First-principles data

At the HSE level, MgBe3Te4 in Pmn21 (carriers: holes) shows a hole mass in HSE06 without spin-orbit coupling, in the lightest direction of 0.43 mₑ, a hole mass in HSE06 without spin-orbit coupling, in the heaviest direction of 1.05 mₑ, an assured density-of-states mass of the holes in HSE06 without spin-orbit coupling of 0.76 mₑ, a complexity factor of the holes in HSE06 without spin-orbit coupling of 1.3, an assured complexity factor of the holes in HSE06 without spin-orbit coupling of 1.3 and a least vertical distance from the holes' band to the next, near its edge, in HSE06 without spin-orbit coupling of 0.00 eV.